DFT results

HSE06 run on AgCu₂GaS₄ (space group #31), neutral Ga vacancy (V_Ga), 32-atom cell finished: near-Fermi-level density of states (DOS, window half-width ≈ 0.4 eV) = 0.489 states/eV per atom
PBEsol run on HfCoSi (space group Pnma) finished: near-Fermi-level density of states (DOS, window half-width ≈ 0.4 eV) = 0.683 states/eV per atom
r²SCAN run on CaRhAl₅ (space group #123), Ga at the Al position (Ga_Al) (12-fold site), 1 in 20 (remark: doubtful) finished: near-Fermi-level density of states (DOS, window half-width ≈ 0.4 eV) = 0.327 states/eV per atom
HSE06 run on CaMo₂Ge₂C (space group #123) finished: near-Fermi-level density of states (DOS, window half-width ≈ 0.4 eV) = 0.297 states/eV per atom